According to ωB97M-V/SMD//B3LYP-D4, the first transition state for breaking the Si-Ge bond between SiH3 and GeH3 (SiGe cluster model) by HF2⁻ in the presence of NH4⁺ in water (3 further explicit waters, etchant at 1 mol/L, its parts already together, associative path; at this point: Si-F forms and 2 H transfers) has a Si-Ge WBO (bond to leaving group) of 0.88, a partial charge on the central Si from IAO population analysis of 0.60 e, a leaving Ge atom charge (IAO) of 0.10 e and a WBI(Si–F, forming) of 0.18.